BiRuTaO7 (P1); r2SCAN+rVV10; average volume per atom: 12.7 Å^3/atom
Ni2CuC2 (P4/mbm); r2SCAN; average volume per atom: 9.0 Å^3/atom
CoTiW2S6 (P312); r2SCAN+rVV10; average volume per atom: 17.3 Å^3/atom
MnCo3Al4 (P4/mmm); r2SCAN; average volume per atom: 12.0 Å^3/atom
Tc3MnRu3B3 (P63mc); PBEsol; average volume per atom: 11.0 Å^3/atom
Mn4Si3 (P-31m); r2SCAN; average volume per atom: 12.4 Å^3/atom
titanium oxynitrate (TiO(NO3)2) (P-3); r2SCAN+rVV10; average volume per atom: 10.3 Å^3/atom
MnFePd2 (P4/mmm); r2SCAN; average volume per atom: 14.2 Å^3/atom
LiMn2Pt2Ga (Pmmm); r2SCAN; average volume per atom: 14.3 Å^3/atom
FeRu3 (P63/mmc); r2SCAN; average volume per atom: 13.1 Å^3/atom
Li13Mn17O40 (P-1); r2SCAN+U; average volume per atom: 9.6 Å^3/atom
RbOsO4 (I41/a); r2SCAN; average volume per atom: 18.9 Å^3/atom
ordered Sn0.5Ge0.5O2 (P-421m); r2SCAN+rVV10; average volume per atom: 10.6 Å^3/atom
Pd4Al3Ge (R3); r2SCAN; average volume per atom: 14.6 Å^3/atom
FeSi3P5 (P1); r2SCAN+rVV10; average volume per atom: 16.8 Å^3/atom
Ca3Co2O5 (P-3m1); r2SCAN+U; average volume per atom: 12.0 Å^3/atom
TiRu2O6 (P42/mnm); r2SCAN+U; average volume per atom: 10.6 Å^3/atom
La2Zn3P4 (P21/m); r2SCAN+rVV10; average volume per atom: 20.4 Å^3/atom
Bi2SbSe5 (C2/m); r2SCAN+rVV10; average volume per atom: 29.0 Å^3/atom
Bi4Fe2O9 (C2); r2SCAN+rVV10; average volume per atom: 15.7 Å^3/atom
CsPaTe3 (P63/mmc), spin-paired calculation; HSEsol; average volume per atom: 41.7 Å^3/atom
HfMoMn4Al2 (P4/mmm); r2SCAN; average volume per atom: 15.1 Å^3/atom
Na2FeIrO6 (R3); r2SCAN+U; average volume per atom: 12.2 Å^3/atom
VMoS4F (P-1); r2SCAN+rVV10; average volume per atom: 18.1 Å^3/atom